First-principles data

According to DFT-PBEsol, BiZn4Ba2P3 in No. 21 (remark: doubtful) has an energy of mixing from BaZn2Bi2 and BaZn2P2 in the I4/mmm structure of 34.56 meV/atom.